Calculations on SiH3F with Quantum ESPRESSO (B86bPBE-XDM) yield a lattice energy E_latt of 29.5 kJ/mol, a molar volume of 38.5 cm³/mol and a mass density of 1.30 g/cm³. With Quantum ESPRESSO (B86bPBE-XDM), we obtain for the system CH2Cl(CH3) a lattice energy E_latt of 37.9 kJ/mol, a molar volume of 51.2 cm³/mol and a mass density of 1.26 g/cm³. Calculations on the system CH3I with Quantum ESPRESSO (B86bPBE-XDM) yield a lattice energy E_latt of 45.6 kJ/mol, a molar volume of 45.2 cm³/mol and a mass density of 3.14 g/cm³. With our DFT code (rVV10), we obtain for the system CH3Cl a lattice energy E_latt of 40.7 kJ/mol, a molar volume of 33.9 cm³/mol and a mass density of 1.49 g/cm³.